First-principles data

Formula, System, Method, Remark, Result
(110)-oriented W with a (2×1) superstructure of O in threefold hollows (one O per two surface W atoms), "reaction aniline → NHPh* + H* (by N-H scission, with the H going to the surface's O), 1.13 nm² cell, gas at 10 Pa", transition-state theory on optB88-vdW//r2SCAN+rVV10, "r2SCAN+rVV10 missed its lab check on sticking probabilities; the product can fall back, so it assumes a further step that takes 1 s; with estimated vibrations", "log10 of the net rate per site in s⁻¹ at 150 °C, for this reaction in the absence of competing ones -7.3; log10 of the net rate per site in s⁻¹ at 250 °C, for this reaction in the absence of competing ones -8.2; log10 of the net rate per site in s⁻¹ at 350 °C, for this reaction in the absence of competing ones -9.2; log10 of the net rate per site in s⁻¹ at 450 °C, for this reaction in the absence of competing ones -9.9"
a-Si3N4 slab terminated by NH2 (4.3 nm⁻²) and NH (4.3 nm⁻²), "reaction Ru(tmm)(CO)3 → Ru(tmm)(CO)2* + CO (Ru(tmm)(CO)3 = tricarbonyl(trimethylenemethane)ruthenium) at a full inhibitor layer of butylamine (bound by BuNH2 → C4H11N*; 1.7 per nm²), less one molecule per cell,, 1.16 nm² cell, gas at 10 Pa", transition-state theory on HSE06-D3(BJ)//r2SCAN+rVV10, not checked against measurements; a lower path may exist; an unconfirmed saddle; its edge-sharing tetrahedra may be unusually reactive; one patch of a glass that a learned potential made; other bonds change too; the slab has a lower form; the top may be a constrained point on the way into the layer; with estimated vibrations, "log10 of the net rate per site in s⁻¹ at 150 °C, for this reaction in the absence of competing ones -10.9; log10 of the net rate per site in s⁻¹ at 250 °C, for this reaction in the absence of competing ones -8.9; log10 of the net rate per site in s⁻¹ at 350 °C, for this reaction in the absence of competing ones -7.5"
bare Mo(110), "reaction Mo(CO)6 → Mo(CO)5* + CO* at a full inhibitor layer of methanethiol (bound by MeSH → CH3S* + ½ H2; 7.8 per nm²), 1.54 nm² cell, gas at 10 Pa", transition-state theory on r2SCAN+rVV10, "not checked against measurements; a by-product's leaving isn't counted; from a constrained structure, not a true saddle; the product can fall back, so it assumes a further step that takes 1 s; with estimated vibrations", "log10 of the net rate per site in s⁻¹ at 150 °C, for this reaction in the absence of competing ones -21.1; log10 of the net rate per site in s⁻¹ at 250 °C, for this reaction in the absence of competing ones -20.0; log10 of the net rate per site in s⁻¹ at 350 °C, for this reaction in the absence of competing ones -19.2"
a-SiO2 slab with 4.1 surface OH per nm², "reaction O-[C5H13O2Si]* + MoO2Cl2 → O-MoOCl2(O[C5H13O2Si])* at a full inhibitor layer of trimethoxy(propyl)silane (bound by Si(nPr)(OMe)3 + H* → SiC5H13O2* + CH4O; 2.8 per nm²), less one molecule per cell,, 1.45 nm² cell, gas at 10 Pa", transition-state theory on rev-vdW-DF2//r2SCAN+rVV10, "not checked against measurements; from a constrained structure, not a true saddle; one patch of a glass that a learned potential made; the product can fall back, so it assumes a further step that takes 1 s; the slab has a lower form; the true top may be higher; with estimated vibrations", "log10 of the net rate per site in s⁻¹ at 250 °C, for this reaction in the absence of competing ones -13.4; log10 of the net rate per site in s⁻¹ at 400 °C, for this reaction in the absence of competing ones -13.4; log10 of the net rate per site in s⁻¹ at 550 °C, for this reaction in the absence of competing ones -13.5"
a-Al2O3 slab with 7.2 surface OH per nm², "reaction C3H7Cl2OSi* + H2 → C3H8Cl2OSi + H* at a full inhibitor layer of trichloro(propyl)silane (bound by Si(nPr)Cl3 + H* → SiC3H7Cl2* + HCl; 2.7 per nm²), 1.11 nm² cell, gas at 10 Pa", transition-state theory on ωB97M-V//r2SCAN+rVV10, r2SCAN+rVV10 missed its lab check on layers' densities and losses; one patch of a glass that a learned potential made; the loss may only thin the layer; the slab has a lower form; with estimated vibrations, "log10 of the net rate per site in s⁻¹ at 150 °C, for this reaction in the absence of competing ones -24.0; log10 of the net rate per site in s⁻¹ at 250 °C, for this reaction in the absence of competing ones -18.9; log10 of the net rate per site in s⁻¹ at 350 °C, for this reaction in the absence of competing ones -15.5; log10 of the net rate per site in s⁻¹ at 450 °C, for this reaction in the absence of competing ones -13.1"
bare Ru(0001), "reaction C2H3O2* → CH3* + CO2 at a full inhibitor layer of acetic acid (bound by AcOH → C2H3O2* + ½ H2; 7.6 per nm²), 1.57 nm² cell", transition-state theory on r2SCAN+rVV10, this method missed its lab check on layers' densities and losses; faster ways of decomposing weren't searched; other bonds change too; with estimated vibrations, "log10 of the net rate per site in s⁻¹ at 150 °C, for this reaction in the absence of competing ones -22.5; log10 of the net rate per site in s⁻¹ at 250 °C, for this reaction in the absence of competing ones -15.7; log10 of the net rate per site in s⁻¹ at 350 °C, for this reaction in the absence of competing ones -11.1; log10 of the net rate per site in s⁻¹ at 450 °C, for this reaction in the absence of competing ones -7.8"
clean (111) surface of copper, "reaction [C5H9O2]* + HfCp(NMe2)3 → NMe2* + [C5H9O2]Hf(C5H5)(NMe2)2* (HfCp(NMe2)3 = (cyclopentadienyl)tris(dimethylamido)hafnium) at a full inhibitor layer of pivalic acid (bound by tBuCOOH → C5H9O2* + ½ H2; 3.4 per nm²), 1.48 nm² cell, gas at 10 Pa", transition-state theory on optB88-vdW//r2SCAN+rVV10, "not checked against measurements; a higher saddle may lie on the way; a surface atom is drawn up, over an unknown barrier; an unconfirmed saddle; with estimated vibrations", "log10 of the net rate per site in s⁻¹ at 150 °C, for this reaction in the absence of competing ones -19.6; log10 of the net rate per site in s⁻¹ at 250 °C, for this reaction in the absence of competing ones -16.3; log10 of the net rate per site in s⁻¹ at 350 °C, for this reaction in the absence of competing ones -14.1"
clean TiN(100) surface, "reaction Mo(MeCp)(CO)2(NO) → Mo(MeCp)(CO)2(NO)* (between the inhibitors; Mo(MeCp)(CO)2(NO) = dicarbonyl(methylcyclopentadienyl)(nitrosyl)molybdenum) at a full inhibitor layer of bis(dimethylamino)dimethylsilane (bound by SiMe2(NMe2)2 → SiC4H12N* + C2H6N*; 1.1 per nm²), 1.78 nm² cell, gas at 10 Pa", transition-state theory on optB88-vdW//r2SCAN+rVV10, "not checked against measurements; from a constrained structure, not a true saddle; its electronic state is in doubt; the top may be a constrained point on the way into the layer; with estimated vibrations", "log10 of the net rate per site in s⁻¹ at 150 °C, for this reaction in the absence of competing ones -0.4; log10 of the net rate per site in s⁻¹ at 250 °C, for this reaction in the absence of competing ones -0.7; log10 of the net rate per site in s⁻¹ at 350 °C, for this reaction in the absence of competing ones -1.2"